Calculated properties

vacancy-ordered double perovskite K2RuBr6 by PBEsol+DMFT -> largest lasting magnetic moment of any d shell in the paramagnetic regime 1.751 Bohr magnetons, largest instantaneous d-shell magnetic moment 2.147 Bohr magnetons
ScTiO [P4/nmm], Sn substituting for Ti, 1 in 8 by PBEsol+DMFT -> largest lasting magnetic moment of any d shell in the paramagnetic regime 0.371 Bohr magnetons, largest instantaneous d-shell magnetic moment 1.696 Bohr magnetons
KRhF6 [R-3] by PBEsol+DMFT -> largest lasting magnetic moment of any d shell in the paramagnetic regime 1.672 Bohr magnetons, largest instantaneous d-shell magnetic moment 2.035 Bohr magnetons
LaPdGaN [P4/nmm] by PBEsol+DMFT -> largest lasting magnetic moment of any d shell in the paramagnetic regime 0.019 Bohr magnetons, largest instantaneous d-shell magnetic moment 0.728 Bohr magnetons